{"formula": "GaEt3 adsorbed on a free monolayer of MoS2, with one top S in 16 missing", "case": "molecular adsorption, coverage 0.72 nm⁻²", "xc": "r2SCAN+rVV10", "net Bader charge on the adsorbate [e]": -0.03, "vacuum level shift on adsorption [eV]": 0.02}
{"formula": "H2O on Ru(0001) precovered with 1.3 ethylbenzene molecules per nm²", "case": "1.59 nm² cell, PhEt: ethylbenzene", "xc": "rev-vdW-DF2", "net Bader charge on the adsorbate [e]": -0.02, "work function change on adsorption [eV]": -0.07, "highest harmonic wavenumber of the adsorbate [cm-1]": 3475}
{"formula": "SiMe3Cl adsorbed on bare hexagonal La2O3(0001)", "case": "molecular adsorption, coverage 0.83 nm⁻²", "xc": "r2SCAN+rVV10", "remark": "at best metastable, as a reacted form is lower in r2SCAN+rVV10", "net Bader charge on the adsorbate [e]": -0.02, "vacuum level shift on adsorption [eV]": -0.40}
{"formula": "Ti(NH2)CpCl3 adsorbed on N/Ti-terminated TiN(100)", "xc": "rev-vdW-DF2", "net Bader charge on the adsorbate [e]": -1.18, "work function change on adsorption (one adsorbate per 1.34 nm²) [eV]": 0.38, "highest harmonic wavenumber of the adsorbate [cm-1]": 3410}